First-principles data

Crystal; System; Functional; Remark; ΔE_IS vs. neutral site + NH3(g) [eV]
a regular Si-Si bond near the interface of SiO2 on Si(001) (model 2); 1.9 Å into the Si from interface 1, total charge 0, reaction: Si-Si + NH3 → Si-NH2 + H-Si; HISS; "one path at one site in one model; an end point may not be fully relaxed; the path dips below its start; not checked against measurements"; 0.31
oxygen vacancy near the interface of germanium (001) with GeO2; 0.6 Å into the amorphous GeO2 from interface 1, total charge 0, reaction: among the atoms of Ge-Ge + NH3, a step that breaks N-H and forms Ge-H; HSE06; "one path at one site in one model; an end point may not be fully relaxed; the path dips below its start; not checked against measurements"; -0.32